Calculated properties

## clean copper (111) surface, reaction C4H7O2* + H2 → nPrCOOH + H* at a full inhibitor layer of butanoic acid (bound by nPrCOOH → C4H7O2* + ½ H2; 6.1 per nm²), A = 1.48 nm², P = 10 Pa
transition-state theory on r2SCAN+rVV10 results
remark: this method missed its lab check on layers' densities and losses
log10 of the net rate per site in s⁻¹, ignoring competing reactions (150 °C): -4.4
log10 of the net rate per site in s⁻¹, ignoring competing reactions (250 °C): -3.0
log10 of the net rate per site in s⁻¹, ignoring competing reactions (350 °C): -2.1
log10 of the net rate per site in s⁻¹, ignoring competing reactions (450 °C): -1.4